Calculated properties

[r2SCAN] C₁₅H₁₁ClO₂ (P-1): band gap Eg neglecting spin-orbit coupling (r2SCAN) = 2.73 eV